DFT results

We ran PET-OMAD-S (machine-learned potential) on the (010) surface of PtAu4Ag (space group Cmc21) (7.4 Å film) (remark: doubtful: the cells may differ in a second way, such as a distortion that only some of them made, so their differences needn't come from the stated change) and found that its surface energy is 1.10 J/m2.
When the point defect Pt$_\text{Al}$ in Co$_2$AlSi$_2$ (cobalt aluminum silicide) (space group P-3m1, trigonal) (on 1 of 6 sublattice sites) is calculated with LDA (remark: doubtful: it includes the strain energy of another functional's geometry), the substitution energy is 1.77 eV.
When the neutral point defect V$_\text{Cs}$ (10-fold site) in Cs$_3$PdH$_5$ (cesium palladium hydride) (space group P4/mbm, tetragonal) (36 atoms per supercell, pure elements as reference) is calculated with r²SCAN, the formation energy is 3.19 eV.
When the (100) surface of Ca2Zn3 (space group P4/mbm) (14.1 Å film) is calculated with OFR2, the calculated band gap is 0.00 eV.
We ran r2SCAN+SOC on the point defect Cu$_\text{Au}$ in Sr$_8$RhAu$_2$ intermetallic (space group C2/m, monoclinic) (on 1 of 6 sublattice sites) and found that its density of states within about 0.4 eV of the Fermi level is 0.667 states/eV per atom.
When a (100) surface slab of FeRh$_2$Ge (iron rhodium germanide) (slab thickness of about 8 Å, surface indexed in the ordered cell) is calculated with PBEsol, the work function is 4.79 eV.
When the neutral point defect Se$_\text{Nb}$ in NbNi$_2$SeTe$_2$ (space group P-1, triclinic) (36 atoms per supercell, pure elements as reference) is calculated with r²SCAN (remark: doubtful: it includes the strain energy of another functional's geometry), the formation energy is 3.23 eV.
We ran r²SCAN on ordered MnSi$_{0.75}$Ge$_{0.25}$ (space group R3, rhombohedral) (remark: doubtful) and found that its energy of mixing from MnSi and MnGe in the P213 structure is 19.72 meV/atom.
When RbNaHgF$_6$ (rubidium sodium mercury fluoride) (space group P312, trigonal) is calculated with PBEsol, the lowest optical phonon at the zone centre (negative if imaginary) is 44.57 cm⁻¹.
We ran LAK on Bi$_3$SScSe$_4$Te (space group Cm, monoclinic) (remark: doubtful: it includes the strain energy of another functional's geometry) and found that its energy of mixing from Bi4Se4TeS and Sc4Se4TeS in the C2/m structure is -3.287 meV/atom.
When the neutral point defect V$_\text{Ti}$ (next to 8 Ti) in Ti$_3$In intermetallic (space group Fm-3m, cubic) (32-atom simulation cell, Ti-rich chemical potentials) is calculated with BEEF-vdW (remark: doubtful: it includes the strain energy of another functional's geometry), the formation energy is 1.12 eV.
When the (100) CFLaN$_2$ surface (space group Cmcm, orthorhombic) (film thickness 5.8 Å) is calculated with optPBE-vdW, the ionization potential is 4.97 eV.